Computed values

crystal & symmetry & case & functional & remark & result \\
\hline
Al2O3 on Si(001) & - & Si atom (bonded to 2 O at 1.70 to 1.72 Å and 2 Si at 2.34 to 2.36 Å; 4.4 Å from the defect's centre; 0.6 Å into the Si from the interface) at interstitial H (charge +1; 1.5 Å into the amorphous Al2O3 from the interface) in a stack & PBEsol ΔSCF on HSE06 geometries & atoms' shifts narrowly missed their lab check; one small model of the interface; the frozen core made Si's shifts 12% too large in test molecules & silicon 2p core-electron binding energy relative to its average inside the Si with the defect absent 2.17 eV; initial-state (IS) core-level shift ΔE$_{IS}$ of Si 2p, with the mean binding energy inside the defect-free silicon taken as zero 1.74 eV; ΔBE(Si 2p), final-state term, w.r.t. mean line inside defect-free Si 0.43 eV \\
Ru(acac)2(CO)2 adsorbed on Ru(0001) precovered with 13.2 Al per nm² & - & 1.59 nm² cell, acac: acetylacetonate & rev-vdW-DF2 & this method missed its lab check on clean surfaces; the surface itself rearranges; the search may have missed a lower arrangement of the layer; it binds differently on the clean surface & adsorption energy relative to that on the clean surface (positive = destabilized) -0.56 eV \\
single Mn adatom on TiN(111) with 1 ML of F occupying the sites of the next N layer & - & no reaction with the surface & PBEsol & the same calculation in r2SCAN+rVV10 missed its lab check; an idealized termination & E$_{bind}$ vs. free atom (> 0 if bound) 0.11 eV \\
short-circuited MoN/wz-Al$_{0.86}$B$_{0.14}$N/MoN heterostructure (Mo-terminated electrodes, all layers (0001)-oriented) & - & N = 8 cation planes, zigzag-chain ordering of the minority cation, MoN (NiAs type) strained to the film, monodomain & TASK on r²SCAN+rVV10 geometries & the same calculation in r2SCAN+rVV10 missed its lab check; the electrode is strained by up to 6.4%; an interface reacted; includes any change in the interface's bonding & ferroelectric modulation of the electron barrier height (polarisation away from minus towards the electrode) -0.19 eV \\
theta-Al2O3 & C2/m & Hf on Al's site next to Mg on Al's site, in its lowest form at each charge & HSEsol & not checked against measurements & relaxation volume in charge state 0 15.3 Å3; slope of the defect formation energy versus biaxial strain in the (001) plane (tensile positive) for charge state 0 -294 meV/%; strain coefficient of the formation energy for uniaxial stress along [100], tension positive, charge state q = 0 -70 meV/% \\
gas-phase dissociative ionization e⁻ + NbCl4(OiPr) → NbCl4 + OiPr⁺ (rearranged) + 2 e⁻ & - & - & ωB97M-V//ωB97X-D3(BJ) & not checked against measurements & thermodynamic threshold (T = 0 K) 8.82 eV \\
Si0.5Ge0.5(100)-(2×1), with one Cl on each dimer atom & - & N atom (in N2, which has no bond to the surface; bonded to N; one of 2 alike) of reacted N2O (split into N2 (with no bond to the surface) and O (on Si)), coverage 0.82 per nm² & r²SCAN ΔSCF on r²SCAN+rVV10 geometries & one random arrangement of the alloy; other products may be lower; less sure, as electrons probably drifted into a level that the hole pulls down; a charge-transfer final state, so the main line may lie higher & binding energy E$_b$ of the nitrogen 1s level with respect to the vacuum level of the surface without adsorbates (calibrated to one measured line) 406.82 eV \\
AlN(0001) covered with H & - & reaction N2H4(g) + H* → N2H3* + H2(g) (exchange with a surface group; the molecule's H atom bonds to the surface group's H atom, and the rest of the molecule stays on the surface) at a surface Al atom, 0.75 ML H (per top-layer atom), cell area 1.00 nm² & r²SCAN+rVV10 & other bonds change too & reaction-induced change in the cell's outward surface dipole, with any gaseous byproduct removed, relative to the surface before the step 0.80 e Å \\